- reaction cyclo[C(C(C)(CH2))CHCHC(CO)CHCH]* → cyclo[C(CC)CHCHC(CO)CHCH]* + CH2* on Ru(10-11): harmonic transition-state theory on RPBE//rev-vdW-DF2 log10 of the forward rate constant in s⁻¹ at 200 °C 3.4, log10 of the forward rate constant in s⁻¹ at 300 °C 5.1, log10 of the forward rate constant in s⁻¹ at 400 °C 6.4, log10 k$_b$ (s⁻¹ per site, unit coverages) at 300 °C 4.7
- step in which adsorbed MoO(CH$_3$)F$_3$ and adsorbed H react to give adsorbed MoOF$_3$ and adsorbed CH$_4$ on Mo(110): harmonic transition-state theory on r2SCAN+rVV10//rev-vdW-DF2 (remark: the same calculation in rev-vdW-DF2 missed its lab check on barriers; only an estimate, as no saddle converged) log10 of the forward rate coefficient in s⁻¹ per surface site at 200 °C, for unit coverages of the reactants 0.6, log10 of the forward rate coefficient in s⁻¹ per surface site at 300 °C, for unit coverages of the reactants 3.1, log10 of the forward rate coefficient in s⁻¹ per surface site at 400 °C, for unit coverages of the reactants 4.8, log10 k$_b$ (s⁻¹ per site, unit coverages) at 300 °C 2.4
- reaction Rh(C2H4)(acac)* → Rh(acac)* + C2H4* on Rh(211), acac: acetylacetonate: harmonic transition-state theory on rev-vdW-DF2 (remark: this method missed its lab check on barriers) log10 of the forward rate constant in s⁻¹ at 200 °C 9.0, log10 of the forward rate constant in s⁻¹ at 300 °C 9.5, log10 of the forward rate constant in s⁻¹ at 400 °C 9.9, log10 k$_b$ (s⁻¹ per site, unit coverages) at 300 °C 5.8